HfO2 on InGaZn4O7 (both amorphous), In on Hf's site (charge +1; 0.6 Å into the amorphous HfO2 from the interface; nearest its centre are In at 0.0 Å, O at 2.0 Å and O at 2.0 Å) in a stack; PBEsol on HSE06 geometries (remark: atoms' shifts narrowly missed their lab check; one small model of the interface; includes a wider rearrangement of the stack); initial-state Zn 2p binding-energy shift caused by the defect (one atom 3.6 Å from the defect's centre) -0.02 eV; initial-state O 1s binding-energy shift caused by the defect (one atom 3.6 Å from the defect's centre) 0.40 eV; initial-state Hf 4f binding-energy shift caused by the defect (one atom 3.6 Å from the defect's centre) -0.01 eV; initial-state O 1s binding-energy shift caused by the defect (one atom 3.7 Å from the defect's centre) 0.06 eV